Calculated properties

Ti3NbC2 (R-3m), O_i by r2SCAN meta-GGA -> binding energy of one added O atom 6.28 eV, volume that one added O atom takes up -0.1 Å³, change of the cell's net moment with one O atom added 0.00 μB